Ta4NbMo2 (space group Cmmm) was studied in r²SCAN, where its mean distance from Mo to its 4 nearest neighbours equals 2.579 Å.